First-principles data

Within DFT-r2SCAN, a (1 0 0)-oriented surface of V4WRu (Cmmm, no. 65) (6.3 Å slab) is found to have a calculated band-gap energy of 0.00 eV.
Ir substituting for W in scheelite-type BaWO4 (I41/a) (1 in 4) was studied in DFT-PBEsol, where its cell spin magnetic moment equals 1 Bohr magnetons and its maximum local spin moment equals 0.443 Bohr magnetons.